Calculated properties

Cu3Cd2Ga [P6_3/mmc, #194] by r2SCAN => ρ 9.06 g cm⁻³, energy relative to the most stable decomposition products 11 meV atom⁻¹, E_coh 2.85 eV atom⁻¹, N(EF) 0.18 per eV per atom
Li7Cu(SO4)4·4H2O [P1, #1] by r2SCAN => ρ 2.28 g cm⁻³, energy relative to the most stable decomposition products 16 meV atom⁻¹, E_coh 4.20 eV atom⁻¹
Cd3SiO5 (cadmium oxyorthosilicate) [R3m, #160] by r2SCAN => ρ 6.32 g cm⁻³, energy relative to the most stable decomposition products 60 meV atom⁻¹, E_coh 4.28 eV atom⁻¹
CsSc3O5 [P21/m] by r2SCAN => ρ 4.10 g cm⁻³, energy relative to the most stable decomposition products 31 meV atom⁻¹, E_coh 6.41 eV atom⁻¹
AcO [P-3m1, #164] by r2SCAN+rVV10 => ρ 7.62 g cm⁻³, E_coh 6.31 eV atom⁻¹, N(EF) 0.185 per eV per atom
Ag2Nb3Se6 [Pbcn, #60] by r2SCAN => ρ 6.66 g cm⁻³, energy relative to the most stable decomposition products 29 meV atom⁻¹, E_coh 4.45 eV atom⁻¹, N(EF) 0.34 per eV per atom
Sc8InSeS11 [P-3m1, #164] by r2SCAN => ρ 2.96 g cm⁻³, E_coh 5.31 eV atom⁻¹, N(EF) 0.313 per eV per atom
MnSbS2Br [C2/m, #12] by r2SCAN+rVV10 => ρ 4.67 g cm⁻³, energy relative to the most stable decomposition products -28 meV atom⁻¹, E_coh 3.56 eV atom⁻¹
Gd2V2O2Se3 [R-3m] by r2SCAN => ρ 6.87 g cm⁻³, energy relative to the most stable decomposition products 40 meV atom⁻¹, E_coh 5.69 eV atom⁻¹
LaAgSb2 [P4/nmm, #129] by r2SCAN+rVV10 => ρ 7.70 g cm⁻³, E_coh 4.11 eV atom⁻¹, N(EF) 0.167 per eV per atom
MgO (magnesia) by r2SCAN => ρ 3.60 g cm⁻³, energy relative to the most stable decomposition products -1570 meV atom⁻¹, E_coh 5.25 eV atom⁻¹ [measured: density 3.58 g/cm³ (magnesia), cohesive energy 991 kJ/mol (0 K, from formation enthalpies)]
TlPF6 (thallium(I) hexafluorophosphate) [R-3, #148] by r2SCAN+rVV10 => ρ 5.29 g cm⁻³, energy relative to the most stable decomposition products -145 meV atom⁻¹, E_coh 4.14 eV atom⁻¹ [measured: TlPF6 (phase not stated): density 4.6 g/cm³ (298 K)]